Computed values

Formula & Case & Functional & Shortest adsorbate-surface O(ads)···Ru(surf) contact (non-bonded) [Å] \\
\hline
W(CO)6 adsorbed on Ru(0001), with a full layer of H in fcc hollows & coverage 0.99 per nm², intact & r²SCAN+rVV10 & 3.51 \\